First-principles data

- Hf4AlC2Bi [P-6m2]: r²SCAN Bi-site V_zz -44.1 ×10²¹ V/m², EFG asymmetry parameter η at the Bi site 0.00, Bi NQCC (absolute value) 450 MHz, highest pure quadrupole resonance frequency of bismuth 75.0 MHz
- LuZn3P3 [P63/mmc]: r²SCAN Lu-site V_zz 4.48 ×10²¹ V/m², EFG asymmetry parameter η at the Lu site 0.00, Lu NQCC (absolute value) 378 MHz, highest pure quadrupole resonance frequency of lutetium 81.0 MHz
- Sr2ZnMoN4 [Pmmn]: r²SCAN Sr-site V_zz 10.3 ×10²¹ V/m², EFG asymmetry parameter η at the Sr site 0.68, Sr NQCC (absolute value) 76.1 MHz, highest pure quadrupole resonance frequency of strontium 12.2 MHz, Zn-site V_zz -3.08 ×10²¹ V/m², EFG asymmetry parameter η at the Zn site 0.70
- Li3TaO4 [P2/c]: r²SCAN Ta-site V_zz 4.51 ×10²¹ V/m², EFG asymmetry parameter η at the Ta site 0.95, Ta NQCC (absolute value) 345 MHz, highest pure quadrupole resonance frequency of tantalum 66.9 MHz
- Zr2Ru5SnSi2 [P4/mbm]: r²SCAN Zr-site V_zz 4.82 ×10²¹ V/m², EFG asymmetry parameter η at the Zr site 0.91, Zr NQCC (absolute value) 20.5 MHz, highest pure quadrupole resonance frequency of zirconium 5.51 MHz, Sn-site V_zz 10.2 ×10²¹ V/m², EFG asymmetry parameter η at the Sn site 0.00
- Ca8BiSb5 [I-4]: r²SCAN+rVV10 Bi-site V_zz 13.8 ×10²¹ V/m², EFG asymmetry parameter η at the Bi site 0.00, Bi NQCC (absolute value) 141 MHz, highest pure quadrupole resonance frequency of bismuth 23.5 MHz
- LaPdAs2 [Cmcm]: r²SCAN La-site V_zz 6.05 ×10²¹ V/m², EFG asymmetry parameter η at the La site 0.19, La NQCC (absolute value) 30.1 MHz, highest pure quadrupole resonance frequency of lanthanum 6.43 MHz
- GdNi2GeSi [I4mm]: r²SCAN Si-site V_zz 3.32 ×10²¹ V/m², EFG asymmetry parameter η at the Si site 0.00